Computed values

reduced-density amorphous InGaZnO4 (ρ = 5.24 g cm⁻³), O atom (bonded to 2 Ga and 1 Zn; 2.67 Å from the defect) at an O vacancy holding one H (charge +1; as H on metal; the missing O was bonded to 1 In and 2 Zn; nearest metals Zn at 1.8 Å, In at 2.2 Å, Zn at 2.9 Å, Ga at 3.1 Å and Ga at 3.2 Å) by DFT (r2SCAN) (remark: not checked against measurements; a learned potential made the glass; without the cell's charged background, about 0.2 eV higher per unit of positive charge; with the core hole its sign may differ) => ΔE_B(O 1s, initial state) with respect to the pristine-film O average 0.01 eV, O 1s BE shift (initial state only, same atom, defective minus pristine) -0.01 eV